First-principles data

Task: estimate the DFT-HSE06 result for the (10-11) surface plane of Nb6Ni7 μ phase (4.1 Å film).
Answer: vacuum work function 4.04 eV

Task: estimate the DFT-r2SCAN result for the (10-10) surface plane of BaGdO3 (R-3c, rhombohedral) (3.6 Å film).
Answer: magnetization M 1.20 μ_B/atom

Task: estimate the DFT-PBEsol result for BaSrBiF2 (I4mm, tetragonal).
Answer: unit-cell parameter a 4.132 Å and cell length c 14.82 Å

Q: What does DFT-r2SCAN give for a Si substitutional on B (site 3 of 5) in AlB5N6 (P3m1, trigonal) (20% Si)?
A: The unit-cell parameter a is 2.693 Å, the cell length c is 13.70 Å, the average bond length at the dopant site (4 nearest neighbors) is 1.792 Å and the change in average atomic volume is 8.019 %.

Q: What does DFT-HSE06 give for the (11-20) surface plane of YZrP2 (R-3m, rhombohedral) (13.3 Å film)?
A: The electronic DOS in a window of about ±0.2 eV centered on the Fermi energy is 0.361 states/eV per atom.

Q: What does DFT (LDA) give for a Bi substitutional on Sb (next to 2 Mo, 3 Sb and 1 V) in VMoSb4 (Cm, monoclinic) (1 in 24)?
A: The electronic DOS in a window of about ±0.4 eV centered on the Fermi energy is 0.563 states/eV per atom.

Task: estimate the DFT-PBEsol result for a P substitutional on C in HfZrCN (I-4m2, tetragonal) (1 in 8).
Answer: substitution energy E_sub 1.24 eV

Task: estimate the PBEsol+DMFT result for a B substitutional on N in V3Ga2N (P4132, cubic) (1 in 4).
Answer: maximum dynamically screened moment of a d shell in the paramagnetic state 0.200 Bohr magnetons and maximum equal-time d-shell moment 1.841 Bohr magnetons